First-principles data

non-crystalline Si3N4 with 4.3 surface NH2 and 4.3 surface NH per square nanometer, MoO2Cl2 adsorbed on a full inhibitor layer of phenol (bound by phenol → C6H5O* + H*; 1.7 per nm²), A = 1.16 nm², P = 10 Pa
functional: transition-state theory on HSE06-D3(BJ)//r2SCAN+rVV10
remark: not checked against measurements; one patch of a glass that a learned potential made; the slab has a lower form; with estimated vibrations
log10 of the fractional coverage of physisorbed or chemisorbed intact molecules in equilibrium with the gas at 400 °C, not counting reactions: -1.7